ZrCp(NMe2)3 adsorbed on amorphous Al2O3 with 7.2 F per nm², coverage 0.45 per nm², intact
functional: r2SCAN+rVV10
remark: one small patch, and a learned potential made the glass; the surface is metastable, as it has a lower form; a bond of the surface opens
shortest N-Al bond length between adsorbate and surface: 1.94 Å
largest adsorption-induced change in Zr-N bond length: 0.281 Å
largest adsorption-induced change in Zr-C bond length: -0.077 Å
largest adsorption-induced change in C-N bond length: 0.052 Å

bare Mo(110), band of the in-plane vibration of H bonded to three Mo (mixed with the up-and-down vibration of H bonded to three Mo; 2 modes per cell) at the reacting site after the step OMe* → H2C=O* + H* (earlier: OMe is adsorbed alone), 1.1 nm² cell
functional: rev-vdW-DF2
remark: such values missed their lab check in r2SCAN+rVV10; the product may have lower forms
intensity-weighted band center in the harmonic approximation: 797 cm-1

aqueous-phase Si–O bond breaking by HF in the Si(OH)3-OC(O)CH3 cluster modelling deposited SiO2, microsolvated by 3 extra waters, 1 mol/L etchant, associative route
functional: ωB97M-V/C-PCM//B3LYP-D4
remark: this method missed its lab check; the change with temperature is unreliable
log10 k (Eyring, per bond, k in s⁻¹, 80 °C, 1 M etchant): 4.3

amorphous In-Ga-O with In:Ga = 2:1, Ga atom (neighbours O at 1.82, 1.86 and 1.88 Å; H at 1.61 Å; nearest metal Ga at 3.14 Å; 1.61 Å from the defect) at an O vacancy holding one H (charge +1; as H on metal; the missing O was bonded to 2 In and 1 Ga; nearest metals Ga at 1.9 Å, In at 2.3 Å, In at 2.6 Å, In at 3.2 Å and In at 3.4 Å)
functional: DFT-r2SCAN
remark: not checked against measurements; a learned potential made the glass; without the cell's charged background, about 0.2 eV higher per unit of positive charge; with the core hole its sign may differ
initial-state Ga 1s binding energy relative to the average for gallium in the defect-free film: 0.48 eV
initial-state Ga 1s core-level binding energy shift relative to the same atom in the defect-free structure: 0.51 eV

rutile TiO2 in No. 136, complex formed by aluminum incorporated on the titanium sublattice and magnesium incorporated on the titanium sublattice, charge 0, spin 1/2, about C1 symmetry, nucleus: Ti with 6 O at 1.80 to 2.11 Å, 3.93 Å from the atom with the most spin
functional: DD-PBE0 on HSE06 geometries
remark: a lower, rearranged state exists
A_iso(⁴⁷Ti): -0.97 MHz
⁴⁷Ti anisotropic hyperfine coupling b (A∥ = a + 2b): -0.31 MHz
net spin within the atom's Voronoi cell: 0.000 electrons

aqueous conversion of [Ce(C2H6O7P2)(H2O)7]²⁺ (tricapped trigonal prismatic, singlet, ligand bound by 2 phosphoryl O, protonated at alcohol O and phosphoryl O ×2) to [Ce(C2H6O7P2)(H2O)6]²⁺ (square antiprismatic, singlet, ligand bound by 2 phosphoryl O, protonated at alcohol O and phosphoryl O ×2), balanced by liquid water; ligand, in any protonation state: 1-hydroxyethane-1,1-diphosphonate
functional: ωB97M-V/SMD//B3LYP-D4 with 12 explicit outer waters and a learned potential's vibrations
remark: not checked against measurements; unsure by about 10 kJ/mol
standard ΔG at 25 °C: 3.0 kJ/mol

sphalerite-type GaN with Sr and Sn occupying 4.17% and 4.17% of the cation sublattice, respectively, fully relaxed Ga44Sr2Sn2N48 supercell, one special quasi-random structure
functional: HSE06 on r2SCAN+rVV10 geometries
remark: not checked against measurements
total energy difference with respect to the wurtzite phase: 36.4 meV per formula unit

amorphous InGaZnO_x (In/Ga/Zn molar ratio 1/3/6), Ga atom (bonded to 4 O at 1.83 to 1.87 Å), defect-free, melt-quenched sample 5
functional: HSE06 on r2SCAN geometries
remark: such values missed their lab check; a learned potential made the glass
⁷¹Ga quadrupole coupling constant (C_Q): -13.4 MHz

lanthanum silicide (LaSi2) in No. 141, randomly distributed La vacancies, concentration 19% on the lanthanum sublattice, 6.2 per 100 sites overall
functional: DFT-PBEsol
remark: from only two cells
atomic RMSD from ideal lattice sites: 0.09 Å
greatest principal strain in any simulation cell with respect to the perfect crystal of equal volume, uncertain by ≤2 points: 1.3 %

amorphous In-Ga-Zn oxide (In:Ga:Zn = 1:2:1), 10 O atoms (those within 4 Å of the defect) at an O vacancy holding one H (charge -1; as H on metal; the missing O was bonded to 1 In and 2 Ga; nearest metals Ga at 1.9 Å, In at 2.0 Å, Ga at 2.5 Å, Zn at 2.7 Å and In at 3.1 Å)
functional: DFT-r2SCAN
remark: not checked against measurements; a learned potential made the glass; metals trap two of the electrons, and in HSE06 such forms are almost never as stable as charge +1; includes a lasting rearrangement of the glass; without the cell's charged background, about 0.2 eV higher per unit of positive charge
mean O 1s binding energy shift in the initial-state approximation, relative to the same atoms without the defect: -0.01 eV

bimolecular surface reaction of WF6 and Si(CH3)3 adsorbates to WF5 and SiF(CH3)3 adsorbates on the (110) face of tungsten
functional: harmonic transition-state theory on RPBE//rev-vdW-DF2
remark: an adsorbed state has a lower form, perhaps behind a barrier; the path may rise further; a lower path, on which other bonds change too, may exist; only an estimate, as no saddle converged; further bonds break past the saddle
log10 of the forward reaction rate per site in s⁻¹ at unit coverages and 200 °C: 3.5
log10 of the forward reaction rate per site in s⁻¹ at unit coverages and 300 °C: 5.1
log10 of the forward reaction rate per site in s⁻¹ at unit coverages and 400 °C: 6.3

cubic Y2O3 in No. 206, complex formed by calcium incorporated on the yttrium sublattice and the hydrogen interstitial, charge -1, spin 1/2, on the Y site with 6 O at a mean 2.28 Å, about C1 symmetry, nucleus: O with 4 Y at 2.26 to 2.31 Å and 1 H at 2.50 Å, 2.5 Å from the atom with the most spin
functional: r2SCAN on HSE06 geometries
remark: this charge is never the stable one; in a test radical the isotropic part was over 25% off the all-electron value
a_iso(¹⁷O): -17.4 MHz
¹⁷O dipolar hyperfine coupling T (A∥ = a_iso + 2T): -9.40 MHz

amorphous InGaZnO_x (In/Ga/Zn molar ratio 1/1/2), O atom (bonded to 1 In and 2 Ga; 3.46 Å from the defect) at interstitial H (charge +1; as a hydroxyl; nearest metals Zn at 2.5 Å, Zn at 2.5 Å, In at 2.7 Å, In at 2.7 Å and In at 2.7 Å)
functional: DFT-r2SCAN
remark: not checked against measurements; a learned potential made the glass; includes a lasting rearrangement of the glass; without the cell's charged background, about 0.2 eV higher per unit of positive charge; with the core hole its sign may differ
initial-state O 1s binding energy relative to the average for oxygen in the defect-free film: 0.05 eV
initial-state O 1s core-level binding energy shift relative to the same atom in the defect-free structure: 0.11 eV

amorphous In-Ga-Zn oxide (In:Ga:Zn = 3:1:1), O atom (bonded to 1 Ga and 2 Zn; 3.15 Å from the defect) at an O vacancy holding one H (charge +1; as H on metal; the missing O was bonded to 2 In and 2 Zn; nearest metals Zn at 1.9 Å, Zn at 1.9 Å, In at 2.1 Å, In at 2.5 Å and Zn at 3.7 Å)
functional: DFT-r2SCAN
remark: such values missed their lab check; a learned potential made the glass
¹⁷O NMR quadrupolar coupling parameter C_Q: 5.25 MHz
EFG asymmetry parameter η: 0.56

aqueous conversion of [SiO(C6H5O)(OH)2]⁻ (tetrahedral, singlet, ligand bound by 1 phenolic O) to [Si(C6H5O)(OH)4]⁻ (trigonal bipyramidal, singlet, ligand bound by 1 phenolic O), balanced by liquid water; ligand, in any protonation state: phenolate
functional: LC-ωPBE-D3(BJ)/SMD//B3LYP-D4 with no outer waters
remark: not checked against measurements
standard ΔG at 25 °C: 3.1 kJ/mol

TaSi2 in P6222, free-standing 1.2 nm thick (10-10) film, 17 atomic layers, both faces Si-terminated and cut 0.66 Å above the next Si layer, 300 K, current along [0001]
functional: DFT-r2SCAN
remark: not checked against measurements
width-normalised Sharvin conductance GSh/W: 5.71 G₀/nm
area-normalized ballistic conductance: 0.370 ×10¹⁵ S/m²
conductance per unit cross section relative to bulk in the ballistic limit: 1.11
electrical conductivity normalized to the bulk value for the same constant relaxation time: 0.369

ZrSiO4 in I41/amd, La on Zr's site, charge 0, spin 1/2, about C1 symmetry, nucleus: La with 8 O at 2.32 to 2.48 Å, part of the defect, 4.87 Å from the atom with the most spin
functional: PBEsol on HSE06 geometries
remark: the defect's images may have set the spin's place
net spin within the atom's Voronoi cell: 0.007 electrons

Sn segregant at the N-terminated Rh(111)/TiN(111) coincidence interface, one impurity atom per 1.00 nm², near-coincidence match of 16:13 surface cells, in-plane rotation 13.9°, misfit accommodated by straining TiN -0.4% and -0.4%
functional: RPBE
remark: not checked against measurements; an idealized interface, with no sites tried inside the TiN
impurity segregation energy from substitutional solution in bulk rhodium, energetically most favourable site (negative if bound): -0.20 eV

magnesium and tantalum co-doped tetragonal-phase HfO2 (P42/nmc), at 3.12% and 6.25% of cation sites, respectively, fully relaxed Hf29Ta2MgO64 supercell, one special quasi-random structure
functional: r2SCAN+rVV10
remark: this method missed its lab check
energy difference from the polar Pca2_1 phase, E − E(Pca2_1): 70.5 meV per formula unit

B4 ZnO, complex formed by nitrogen incorporated on the oxygen sublattice and silicon incorporated on the zinc sublattice, charge +1, Cs symmetry, local vibrational mode: the 2nd highest of 10
functional: DFT-r2SCAN
remark: its lab check passed, but had no case like this
Δω_harm (²⁸Si→³⁰Si at defect Si): -11.0 cm-1

amorphous In-Zn-O with In:Zn = 5:1, O atom (bonded to 3 In and 1 Zn; 2.91 Å from the defect) at interstitial H (charge +1; as a hydroxyl; nearest metals Zn at 2.4 Å, In at 2.6 Å, Zn at 2.7 Å, In at 2.7 Å and In at 2.8 Å)
functional: LAK on r2SCAN geometries
remark: such values missed their lab check; a learned potential made the glass
¹⁷O NMR quadrupolar coupling parameter C_Q: 1.56 MHz

zinc-blende GaAs, complex formed by an arsenic-on-gallium antisite and a vacant gallium site, charge -2, spin 1/2, about Cs symmetry, nucleus: Ga with 4 As at 2.44 to 2.49 Å, 10.07 Å from the atom with the most spin
functional: DFT-HSE06
remark: rough, as it's sensitive to the k-mesh; the isotropic part lacks core polarization
isotropic hyperfine parameter a(⁶⁹Ga): 40.3 MHz
dipolar hyperfine coupling T(⁶⁹Ga) (A∥ = A_iso + 2T): 1.86 MHz

clean (110) facet of InAs, etch step *AsH + HF(g) → F (on 1 In) + *AsH-H (HF splitting its H-F bond; once the site has reacted with 1 HF), in-plane cell area of 1.57 nm²
functional: r2SCAN+rVV10
remark: not checked against measurements; a higher saddle may lie on the way; the product is barely a minimum; the saddle covers only a later part of the step; the saddle covers only part of the step
Ea (reverse): 0.03 eV

amorphous In-Ga-O with In:Ga = 1:1, In atom (bonded to 5 O; 3.94 Å from the defect) at interstitial H (charge -1; as H on metal; nearest metals Ga at 1.6 Å, In at 2.0 Å, Ga at 2.7 Å, In at 2.7 Å and Ga at 3.3 Å)
functional: DFT-r2SCAN
remark: not checked against measurements; a learned potential made the glass; usually not the lowest form at this charge; without the cell's charged background, about 0.2 eV higher per unit of positive charge; with the core hole its sign may differ
initial-state In 1s binding energy relative to the average for indium in the defect-free film: -0.07 eV
initial-state In 1s core-level binding energy shift relative to the same atom in the defect-free structure: -0.13 eV

SiO2 on (001) silicon, Si atom (bonded to 1 H at 1.48 Å and 3 Si at 2.33 to 2.34 Å; bonded to the added H; 1.9 Å into the Si from the interface) at P on Si's site with added H (charge 0; 3.2 Å into the Si from the interface) in a stack
functional: HSE06 ΔSCF
remark: atoms' shifts narrowly missed their lab check; one small model of the interface; the frozen core made Si's shifts 12% too large in test molecules
Si 2p core-level binding-energy shift ΔEB from the average peak position inside the pristine silicon: -0.18 eV

Mo3Al intermetallic in No. 223, one B atom captured by the Al monovacancy, nearest neighbors of B: 12 Mo
functional: r2SCAN+rVV10 on rescaled r2SCAN geometries
remark: not checked against measurements
vacancy trapping energy of interstitial boron neglecting zero-point energy (positive when trapping is favorable): 4.59 eV
B–vacancy binding energy (relative to interstitial B, positive for attraction, with r2SCAN ZPE correction): 4.66 eV

free-standing (111) slab of monoclinic (P21/c) HfO2 with 6 cation layers, bare, doped with 2 N for O and 1 O vacancy per 49 Å² cell, dopants in the outermost cation layer
functional: PBEsol on r2SCAN+rVV10 geometries
remark: the same calculation in r2SCAN+rVV10 missed its lab check
energy of segregation from the center of the slab (negative if exothermic): -0.562 eV per N

amorphous InGaZnO_x (In/Ga/Zn molar ratio 3/2/1), Zn atom (with a share of the trapped electrons; neighbours O at 1.91, 1.97 and 2.06 Å; nearest metal Ga at 2.52 Å; 2.91 Å from the defect) at interstitial H (charge -1; as a hydroxyl; nearest metals Ga at 2.4 Å, In at 2.8 Å, Zn at 2.9 Å, Zn at 3.0 Å and Ga at 3.6 Å)
functional: LAK on r2SCAN geometries
remark: such values missed their lab check; a learned potential made the glass; it may ionize in a larger cell; metals trap two of the electrons, and in HSE06 such forms are almost never as stable as charge +1; includes a lasting rearrangement of the glass
⁶⁷Zn quadrupole coupling constant (C_Q): 31.7 MHz
EFG asymmetry parameter η: 0.23

amorphous Ga-Zn-O with Ga:Zn = 1:5, O atom (bonded to 1 Ga and 3 Zn; to 3 Zn without the defect; 3.78 Å from the defect) at interstitial H (charge -1; as a hydroxyl; nearest metals Zn at 2.4 Å, Zn at 2.5 Å, Zn at 2.6 Å, Zn at 2.6 Å and Zn at 2.8 Å)
functional: HSE06 on r2SCAN geometries
remark: such values missed their lab check; a learned potential made the glass; it may ionize in a larger cell; metals trap two of the electrons, and in HSE06 such forms are almost never as stable as charge +1; includes a lasting rearrangement of the glass
¹⁷O NMR quadrupolar coupling parameter C_Q: -2.67 MHz

ferroelectric o-phase (Pca21) Hf0.5Zr0.5O2 (001) layer between two grounded Ti-terminated TiN (111) contacts, 8 cation planes thick, ordered alloy, rock-salt TiN strained to fit the film, abrupt single-domain model, polarization counted from cubic fluorite, with 1/2 H added for each outermost cation at its top interface, at the bottom electrode
functional: r2SCAN+rVV10
remark: this method missed its lab check; includes any change in the interface's bonding
electron barrier with polarization pointing away from the electrode minus that with it pointing toward the electrode: 0.60 eV
effective screening length: 0.050 Å

IrAl intermetallic in No. 221, freestanding 5.08-nm-thick (110)-oriented thin film, 24-layer slab
functional: RPBE on rescaled r2SCAN geometries
remark: this method missed its lab check on elements' work functions
work function: 4.91 eV

(SH + H)/Ge(100)-(2×1) (one pair per dimer, all SH on one side of the row), Hf atom (in C6H18HfN3; bonded to 3 N, and to S of the surface) of the adsorbed product of the step S-H* + Hf(NMe2)4 → S-Hf(NMe2)3* + HNMe2, coverage 0.78 × 10¹⁴ cm⁻²
functional: r2SCAN ΔSCF on r2SCAN+rVV10 geometries
remark: not checked against measurements; the product may have lower forms; less sure for a transition metal in a compound
BE(Hf 4f7/2) − BE(Hf 4f7/2, Hf bonded to 4 N in gaseous Hf(NMe2)4): 0.01 eV
initial-state contribution to the Hf 4f7/2 core-level shift relative to Hf bonded to 4 N in gaseous Hf(NMe2)4: 1.25 eV
final-state effect on the Hf 4f7/2 core-level binding-energy shift relative to Hf bonded to 4 N in gas-phase tetrakis(dimethylamido)hafnium (TDMAH): -1.24 eV